Simulation summary

orthorhombic CsBF$_{4}$ in Pnma was studied in HSE06, where its calculated min. direct gap equals 9.815 eV.